DFT results

According to rev-vdW-DF2 on r2SCAN+rVV10 geometries, one Co atom on free-standing monolayer 1T-PtS2 with one S vacancy in the upper face (remark: not checked against measurements; assumes that the spin changes freely) has an energy barrier for penetration through the sheet from above, measured from the landing site of 2.04 eV and a through-layer migration barrier for an atom landing on the lower face, relative to its landing site of 1.43 eV.
At the HSE06+rVV10 on r2SCAN+rVV10 geometries level, one Ta atom on free-standing monolayer 1H-MoS2 with a vacancy of one Mo and all its six S neighbours (remark: not checked against measurements; the empty opening is metastable; leaving the opening costs more) shows an energy barrier for passing through the monolayer from the landing site of 0.57 eV.
At the rev-vdW-DF2 on r2SCAN+rVV10 geometries level, single Ir atom on freestanding 1H-MoTe2 monolayer with an Te divacancy formed by removing the top and bottom Te atoms of one column (remark: not checked against measurements; leaving the opening costs more) shows an energy barrier for passing through the monolayer from the landing site of 0.18 eV.
According to rev-vdW-DF2 on r2SCAN+rVV10 geometries, one Zr atom on free-standing graphene with a single C vacancy (remark: not checked against measurements; leaving the opening costs more) has an energy barrier for passing through the monolayer from the landing site of 5.02 eV.
According to rev-vdW-DF2 on r2SCAN+rVV10 geometries, single Nb atom on free-standing ML 1H-WS2 with a pair of nearest-neighbour vacant S columns (remark: not checked against measurements; leaving the opening costs more) has an energy barrier for passing through the monolayer from the landing site of 2.71 eV.
According to rev-vdW-DF2 on r2SCAN+rVV10 geometries, single Zr atom on free-standing monolayer 1H-MoS2 with one S of the top layer substituted by O (remark: not checked against measurements; from below, a trap on the path costs more to leave; assumes that the spin changes freely) has an energy barrier for penetration through the sheet from above, measured from the landing site of 3.06 eV and a through-layer migration barrier for an atom landing on the lower face, relative to its landing site of 1.69 eV.
At the HSE06+rVV10 on r2SCAN+rVV10 geometries level, one Na atom on free-standing monolayer GaSe with one Se vacancy in the upper face (remark: not checked against measurements) shows an energy barrier for penetration through the sheet from above, measured from the landing site of 2.99 eV and a through-layer migration barrier for an atom landing on the lower face, relative to its landing site of 3.06 eV.
According to rev-vdW-DF2 on r2SCAN+rVV10 geometries, one rhodium atom on a suspended hexagonal BN single layer with one nitrogen monovacancy (remark: not checked against measurements; leaving the opening costs more) has an energy barrier for penetration through the sheet from above, measured from the landing site of 4.02 eV and a through-layer migration barrier for an atom landing on the lower face, relative to its landing site of 4.03 eV.
According to rev-vdW-DF2 on r2SCAN+rVV10 geometries, single Mo atom on free-standing ML 1H-MoS2 with a pair of nearest-neighbour vacant S columns (remark: not checked against measurements; a lower path may be missing; leaving the opening costs more) has an energy barrier for passing through the monolayer from the landing site of 1.82 eV and an activation energy for penetration of the sheet from its lowest-energy site of 2.07 eV.
At the HSE06+rVV10 on r2SCAN+rVV10 geometries level, one Au atom on a free-standing 1H-MoSe2 sheet with a MoSe3 vacancy complex cut from the top side, three Se neighbours of the missing Mo being absent (remark: not checked against measurements; a trap on the path costs more to leave; from below, a trap on the path costs more to leave; leaving the opening costs more; this method shows no barrier at that structure) shows a through-layer migration barrier for an atom landing on the lower face, relative to its landing site of -0.03 eV.
At the rev-vdW-DF2 on r2SCAN+rVV10 geometries level, one Y atom on a freestanding ML h-BN membrane with a double-vacancy (DV) defect (remark: not checked against measurements; leaving the opening costs more) shows an energy barrier for passing through the monolayer from the landing site of 2.24 eV.
According to RPBE on r2SCAN+rVV10 geometries, a single Al atom on free-standing graphene with a four-atom hole made by removing one C and the three atoms bonded to it, whose 6 rim atoms each carry one H (remark: not checked against measurements) has an energy barrier for passing through the monolayer from the landing site of 1.28 eV.